When the reaction O-H* + Si2H6 → O-SiH2(SiH3)* + H2 (first ligand exchange) on (101) surface of α-cristobalite SiO$_{2}$ with 4.9 Q³ silanols per nm² (1.63 nm² cell) is calculated with r2SCAN+rVV10, the newly formed Si–O bond distance in the final state is 1.65 Å.